Computed values

## L12 TiPt3, barium-for-titanium substitution (BaTi), 1 out of 8
SevenNet-0 (machine-learned potential) results
substitution energy: 3.1 eV

## In3GaS4 [P2/m, #10], tellurium-for-sulfur substitution (TeS) (site 1 of 4), 1 out of 16
vdW-DF-C09 results
remark: doubtful: it includes the strain energy of another functional's geometry
substitution energy: 1.2 eV

## Ta5Te2, niobium-for-tantalum substitution (NbTa) (next to 13 Ta and 1 Te) in a sheet, 1 out of 20
optB88-vdW results
remark: doubtful: it includes the strain energy of another functional's geometry
substitution energy: 0.0 eV

## double perovskite Ba2InSbO6, gallium-for-indium substitution (GaIn), 1 out of 4
r2SCAN results
substitution energy: 0.1 eV

## Sn5Ge7 [P3m1, #156], bismuth-for-germanium substitution (BiGe) (site 1 of 7), 1 out of 21
r²SCAN+SOC results
remark: doubtful: it includes the strain energy of another functional's geometry
substitution energy: 0.6 eV

## CsRbAs3 [Fmmm, #69], strontium-for-cesium substitution (SrCs), 1 out of 6
PBEsol results
substitution energy: 0.2 eV

## Pd5ZnP [P4/mmm, #123], arsenic-for-phosphorus substitution (AsP), 1 out of 4
PBEsol results
substitution energy: 0.8 eV

## Cs2ScCl5 [P4/mmm], Se substituting for Cl (6-fold site), 1 in 20
PET-OMat-S (machine-learned potential) results
substitution energy: 2.9 eV

## BaSr3O4 [Cmmm, #65], lead-for-barium substitution (PbBa), 1 out of 4
BEEF-vdW results
substitution energy: 2.8 eV

## In2Al3As4Sb [I-4m2, #119], sulfur-for-arsenic substitution (SAs) (site 2 of 2), 1 out of 12
r2SCAN results
substitution energy: 0.5 eV

## CaYZn10 [Pmmm], Li substituting for Zn (site 2 of 5), 1 in 20
MS-B86bl results
remark: doubtful: it includes the strain energy of another functional's geometry
substitution energy: 0.1 eV

## Zr2TiNb3N6 [P3m1], C substituting for N (site 3 of 6), 1 in 24
HSE06 results
remark: doubtful: it includes the strain energy of another functional's geometry
substitution energy: 1.6 eV